1. CaIrSi2 (space group Cmcm): r2SCAN unsigned quadrupole coupling constant (QCC) of Ir 301 MHz, max. NQR freq. (Ir) 170 MHz